RhY<sub>9</sub>Te<sub>8</sub>(2-1-16) surface (space group R-3) was studied in RPBE, where its RPBE adsorption energy of H equals -0.72 eV.
Within RPBE, the (010) surface of Ta3Co3GaSn2 (space group Imm2) (slab: large) is found to have a RPBE adsorption energy of H of -0.80 eV, a RPBE adsorption energy of N of -1.35 eV and a RPBE adsorption energy difference E<sub>ads</sub>(H) − E<sub>ads</sub>(N) of 0.55 eV.
PdCaAs(116) surface (space group I4<sub>1</sub>md) was studied in RPBE, where its RPBE adsorption energy of H equals -0.06 eV.
The (010) surface of Zn8FeGa3O9N3 (space group P1) was studied in RPBE, where its RPBE adsorption energy of H equals -0.58 eV, its *OH adsorption energy ΔE from RPBE equals -0.40 eV and its E<sub>ads</sub>(H) − E<sub>ads</sub>(OH) (RPBE) equals -0.18 eV.
Within RPBE, SnNi<sub>2</sub>Te<sub>3</sub>(001) surface (space group P2<sub>1</sub>) is found to have a RPBE adsorption energy of H of 0.19 eV, a *CO adsorption energy ΔE from RPBE of -0.66 eV and an E<sub>ads</sub>(H) − E<sub>ads</sub>(CO) (RPBE) of 0.85 eV.
Within RPBE, the (100) surface of Cu4Al3Te7 (space group Imm2) is found to have a RPBE adsorption energy of H of 0.36 eV, a *CO adsorption energy ΔE from RPBE of -0.42 eV and an E<sub>ads</sub>(H) − E<sub>ads</sub>(CO) (RPBE) of 0.78 eV.
PdY<sub>2</sub>Se(010) surface (space group Cmcm) was studied in RPBE, where its RPBE adsorption energy of H equals 0.39 eV, its RPBE adsorption energy of S equals -0.91 eV and its RPBE adsorption energy difference E<sub>ads</sub>(H) − E<sub>ads</sub>(S) equals 1.30 eV.
Within RPBE, SnRhMgLi(111) surface (space group F-43m) is found to have a RPBE adsorption energy of H of -0.37 eV.
The (001) surface of Ni11Ru11Al20Te2 (space group P-4m2) (slab: large) was studied in RPBE, where its RPBE adsorption energy of H equals 0.20 eV, its *OOH adsorption energy ΔE from RPBE equals 4.53 eV and its E<sub>ads</sub>(H) − E<sub>ads</sub>(OOH) (RPBE) equals -4.33 eV.
Within RPBE, C54 TiGe<sub>2</sub>(311) surface (space group Fddd) is found to have a RPBE adsorption energy of H of -0.06 eV.
Within RPBE, CoGeTe(010) surface (space group Pbca) (slab: large) is found to have a RPBE adsorption energy of H of 0.10 eV, a RPBE adsorption energy of S of -0.24 eV and a RPBE adsorption energy difference E<sub>ads</sub>(H) − E<sub>ads</sub>(S) of 0.34 eV.
SnAl<sub>3</sub>In<sub>2</sub>Sr<sub>5</sub>(0001) surface (space group P-6m2) was studied in RPBE, where its RPBE adsorption energy of H equals -0.05 eV.
Within RPBE, Sn<sub>6</sub>Ag<sub>9</sub>Pt<sub>2</sub>Li<sub>7</sub>(10-10) surface (space group P3m1) is found to have a RPBE adsorption energy of H of -0.37 eV, a RPBE adsorption energy of S of -1.66 eV and a RPBE adsorption energy difference E<sub>ads</sub>(H) − E<sub>ads</sub>(S) of 1.28 eV.
SnPtNi(0001) surface (space group P6<sub>3</sub>/mmc) was studied in RPBE, where its RPBE adsorption energy of H equals 0.11 eV.
Cu<sub>4</sub>YP<sub>2</sub>(101) surface (space group P4<sub>2</sub>/mnm) was studied in RPBE, where its RPBE adsorption energy of H equals -0.30 eV, its *CH<sub>3</sub> adsorption energy ΔE from RPBE equals 0.68 eV and its E<sub>ads</sub>(H) − E<sub>ads</sub>(CH<sub>3</sub>) (RPBE) equals -0.97 eV.
The (111) surface of Pd6AsS (space group P21/m) was studied in RPBE, where its RPBE adsorption energy of H equals -0.17 eV.
Within RPBE, LaSrAsTe(11-20) surface (space group R3m) (remark: relaxed again to a volume 10% larger than its try's) is found to have a RPBE adsorption energy of H of 0.60 eV.
Within RPBE, the (0001) surface of MgPd2In2 (space group P-3m1) (slab: large) is found to have a RPBE adsorption energy of H of -0.02 eV, a *CO adsorption energy ΔE from RPBE of -0.55 eV and an E<sub>ads</sub>(H) − E<sub>ads</sub>(CO) (RPBE) of 0.53 eV.
Cd<sub>3</sub>Zr<sub>2</sub>(001) surface (space group I4/mmm) (slab: large) was studied in RPBE (remark: relaxed again to a volume 10% larger than its try's), where its RPBE adsorption energy of H equals 0.27 eV, its *OH adsorption energy ΔE from RPBE equals -0.06 eV and its E<sub>ads</sub>(H) − E<sub>ads</sub>(OH) (RPBE) equals 0.33 eV.
AlGaMo(001) surface (space group Amm2) was studied in RPBE, where its RPBE adsorption energy of H equals -0.11 eV.
MnCr<sub>2</sub>C<sub>2</sub>(001) surface (space group Pnma) was studied in RPBE, where its RPBE adsorption energy of H equals -0.79 eV.
Cu<sub>24</sub>AsSe<sub>6</sub>S<sub>5</sub>(001) surface (space group P1) (slab: large) was studied in RPBE (remark: relaxed again to a c axis 10% longer than its try's), where its RPBE adsorption energy of H equals 0.52 eV, its *CO adsorption energy ΔE from RPBE equals -0.48 eV and its E<sub>ads</sub>(H) − E<sub>ads</sub>(CO) (RPBE) equals 1.00 eV.
L10 GaMn(101) surface (slab: large) was studied in RPBE, where its RPBE adsorption energy of H equals -0.13 eV, its RPBE adsorption energy of N equals 0.12 eV and its RPBE adsorption energy difference E<sub>ads</sub>(H) − E<sub>ads</sub>(N) equals -0.26 eV.
Within RPBE, the (001) surface of Ta3AuC2Sb (space group P21/m) (slab: large) is found to have a RPBE adsorption energy of H of 0.58 eV.